{"compound": "tetragonal perovskite strontium hafnium oxide", "method": "MACE-MPA-0 (machine-learned potential)", "volume [Å³ per atom]": 13.9}